DFT results

Calculations on MgInSnSb [P4mm, tetragonal] (-0.75% uniaxial strain parallel to [001]) with GGA-PBEsol (remark: doubtful) yield a DOS within ~0.2 eV of E$_F$ of 0.437 states/eV per atom and an avg. Fermi velocity v$_F$ of 9.356 10⁵ m/s.
Calculations on cobalt digermanide [P4$_2$/mnm, tetragonal] (ε$_{biax}$ = +2% in the (001) plane) with LDA yield a calculated band-gap energy of 0.00 eV. In experiments on unstrained CoGe2 (phase not stated), the band gap is 0 eV (metallic, no gap).
Calculations on Zn$_6$STe$_5$ [P3m1, trigonal] with PBEsol+D3(BJ) yield a CBM effective mass of 0.11 m_e.
Calculations on YScTe [P4/nmm] with GGA-PBEsol yield a bulk modulus of 75 GPa.
Calculations on CaZnSi [P63/mmc] with N12-SX yield a DOS within ~0.2 eV of E$_F$ of 0.136 states/eV per atom.
Calculations on body-centered tetragonal indium (+1% uniaxial strain parallel to [001]) with PBEsol+D3 yield a DOS within ~0.2 eV of E$_F$ of 0.393 states/eV per atom and an avg. Fermi velocity v$_F$ of 16.39 10⁵ m/s.
Calculations on In$_2$GaTeSe$_2$ [Cm, monoclinic] with HSE06+D3 yield an a-axis lattice constant of 21.04 Å, a b-axis length of 4.044 Å, a c-axis lattice parameter of 9.028 Å, a ρ of 5.241 g/cc, an average nearest-neighbor distance of 2.622 Å and a β angle of the conventional unit cell of 105.1 degrees.
With GGA-PBEsol, we obtain for sodium tetrathiotantalate [I$\bar{4}$2m, tetragonal] a volume of 27.9 Å^3/atom.
Calculations on HfReS2Se2 [P-3m1] with rVV10 (remark: without LO-TO splitting) yield an ω$_{max}$(Γ) of 321 cm^-1.
Calculations on potassium trisulfide [Cmc2$_1$, orthorhombic] (+1.6% uniaxial strain parallel to [100]) with r²SCAN yield a calculated lowest direct bandgap of 1.611 eV.
Calculations on TiAuAl [P6$_3$/mmc, hexagonal] (ε$_{biax}$ = -0.75% in the (10$\bar{1}$0) plane) with GGA-PBEsol yield a volume of 15.8 Å^3/atom.
With PET-MAD-S 1.6 (machine-learned potential), we obtain for W$_5$Te$_8$ [C2/m, monoclinic] a volume of 24.0 Å^3/atom.